First-principles data

According to DFT-r2SCAN, Zn₃Pt₄Ca₂ (Cmce) has an ωp of 3.43 eV, an rms Fermi velocity ⟨v_F²⟩^(1/2) of 4.94 ×10⁵ m/s, a ρ0 × λ of 22.3 ×10⁻¹⁶ Ω m², a ħω_p,min of 3.11 eV, a maximum plasma frequency of 3.64 eV and a ρ0λ along the best axis of 20.0 ×10⁻¹⁶ Ω m².
According to DFT-r2SCAN, CuYPbSe₂S (Cmcm) has an average volume per atom of 23.1 A^3/atom.
According to DFT-r2SCAN, Zn₃La₂Ge (Fmmm) has a nearest-neighbour Zn–Zn distance of 2.54 Å, a Zn–Ge nearest-neighbor distance of 2.57 Å, a La–Zn nearest-neighbor distance of 3.24 Å and a La–Ge nearest-neighbor distance of 3.27 Å.
At the DFT-r2SCAN level, Ta₅Ge₃ (I4/mcm) shows a N_5d(EF) of Ta in states/(eV·Ta atom) of 0.52, a N_4s(EF) of Ge in states/(eV·Ge atom) of 0.006 and a N_4p(EF) of Ge in states/(eV·Ge atom) of 0.082.